First-principles data

- α-aluminum oxide (space group R-3c, No. 167), interstitial tantalum atom, ground-state configuration in each charge state: HSE06 hybrid DFT (remark: not checked against measurements) lowest principal value of the elastic dipole (positive if it expands the crystal) (charge +3, Fermi level at the valence band top) 30.2 eV, middle principal value of the elastic dipole (positive if it expands the crystal) (charge +3, Fermi level at the valence band top) 30.2 eV, highest principal value of the elastic dipole (positive if it expands the crystal) (charge +3, Fermi level at the valence band top) 62.7 eV
- Ru(0001), with a full layer of H in fcc hollows, C atom (in a molecule with no bond to the surface; bonded to 3 H and N; one of 2 alike) of intact adsorbed SiMe3(NMe2), coverage 0.99 per nm²: r2SCAN ΔSCF on r2SCAN+rVV10 geometries (remark: its lab check passed, but had no case like this) core-level C 1s binding energy (from the Fermi level, calibrated to one measured line) 285.05 eV
- interstitial C near the interface of SiO2 on the polar faces of 4H-SiC (model 3), 1.3 Å into the amorphous SiO2 from interface 1, the Si face, (0001), of 4H-SiC against SiO2, bonded to 1 O + 1 Si at charge +2, bonded to 1 O + 2 Si at charge -2: HSE06 hybrid DFT (remark: one site in one model) net spin moment (charge state 0) 0.00 μB, length of the C atom's shortest bond, to O (charge state 0) 1.209 Å, intrinsic atomic orbital (IAO) charge of the C atom (charge state 0) -0.12 e
- the third intermediate in the aqueous cleavage of the Si-N bond of Si(OSiH3)(NH2)2-NHSiH3 (a cluster model of silicon oxynitride) by water (helped by NH3), 3 further explicit waters, etchant at 1 mol/L, associative path; at this point: adduct: ωB97M-V/SMD//B3LYP-D4 Si-N Wiberg bond order (bond to the leaving group) 0.75, intrinsic atomic orbital charge on the central Si 1.75 e, intrinsic atomic orbital charge on the leaving N -1.18 e
- amorphous oxide with a metal composition of In:Ga:Zn = 4:1:1, O atom (bonded to 3 In and 1 Zn; 3.04 Å from the defect) at an O vacancy (charge +2; the missing O was bonded to 2 In and 1 Zn; nearest metals Zn at 1.9 Å, In at 1.9 Å, In at 2.3 Å, In at 3.1 Å and In at 3.2 Å): LAK on r2SCAN geometries (remark: such values missed their lab check; a learned potential made the glass; the sign means little, as η is near 1) quadrupole coupling C_Q of ¹⁷O -2.88 MHz
- hexagonal titanium (Ti) (space group P6_3/mmc, No. 194), close-packed ledges of alternating A and B character on the (0001) surface plane, vicinal (0 1 -1 11), 13.8 Å terraces, step height 1 ML, no reconstruction, avg. of 2 alternating steps: DFT (PBEsol) (remark: such dipoles came out smaller than the few measured ones) step dipole moment per period (positive if it lowers the work function) 0.395 D
- one additional N atom incorporated in an amorphous Ru80P20 matrix, without quantum tunnelling, averaged across cells: r2SCAN + harmonic transition-state theory (remark: not checked against measurements; for H in metallic glasses such barriers are mostly above the measured ones; a learned potential made the glass; may be off by several orders of magnitude) log10 of the diffusivity in m²/s (25 °C) -29.0, log10 of the diffusivity in m²/s (100 °C) -24.5, log10 of the diffusivity in m²/s (400 °C) -16.6
- antipolar Pbca-HfO2 with 6.25% of the host cations replaced by gadolinium and 1.56% of the oxygen sites left vacant to compensate, on a (111) polar-phase template at +2% epitaxial strain, in its own energetically favored orientation, one Hf30Gd2O63 quasirandom configuration: HSE06 on r2SCAN+rVV10 geometries (remark: not checked against measurements) energy relative to the polar Pca21 film -8.1 meV per formula unit